First-principles data

NpBr3 in P63/m, #176 was studied in r2SCAN+rVV10, where its distance between the nearest neptunium and bromine atoms equals 3.05 Å. Within r²SCAN, Y2Sc3Ni2 in C2/m, #12 is found to have a distance between the nearest scandium and nickel atoms of 2.51 Å and a distance between the nearest yttrium and nickel atoms of 2.79 Å. Within r²SCAN, La6NiRu2 in C2/m, #12 is found to have a distance between the nearest lanthanum and ruthenium atoms of 2.65 Å and a distance between the nearest lanthanum and nickel atoms of 2.84 Å. Within r²SCAN, Y4Pd12Al in Im-3m, #229 is found to have a distance between the nearest palladium and aluminum atoms of 2.38 Å, a d_NN(Pd–Pd) of 2.77 Å and a distance between the nearest yttrium and palladium atoms of 2.96 Å. Within r²SCAN, CaNi3AlB in P6/mmm, #191 is found to have a distance between the nearest nickel and boron atoms of 2.00 Å, a distance between the nearest nickel and aluminum atoms of 2.49 Å, a distance between the nearest calcium and nickel atoms of 2.92 Å and a distance between the nearest calcium and aluminum atoms of 3.01 Å. Ba2InZrTe5 in Cmc21, #36 was studied in r2SCAN+rVV10, where its distance between the nearest indium and tellurium atoms equals 2.73 Å, its distance between the nearest zirconium and tellurium atoms equals 2.85 Å and its distance between the nearest barium and tellurium atoms equals 3.45 Å. Within r²SCAN, Mg6GaSn in P4/mmm, #123 is found to have a distance between the nearest magnesium and gallium atoms of 3.04 Å, a d_NN(Mg–Mg) of 3.04 Å and a distance between the nearest magnesium and tin atoms of 3.10 Å. CaMgIn in P-62m, #189 was studied in r²SCAN, where its distance between the nearest magnesium and indium atoms equals 3.02 Å and its distance between the nearest calcium and indium atoms equals 3.26 Å.